Hf-Pt-Sn compound Hf3Pt12Sn (P4/mmm, tetragonal) by DFT (r2SCAN) → interband contribution to ε2 at 3 eV 26, interband contribution to ε2 at 5 eV 10
InGa (P21/m) by DFT (r2SCAN) → interband contribution to ε2 at 3 eV 8.5, interband contribution to ε2 at 5 eV 1.3